Simulation summary

Within PBEsol, NbPt<sub>2</sub> (#71) is found to have a calculated electronic band gap of 0.00 eV.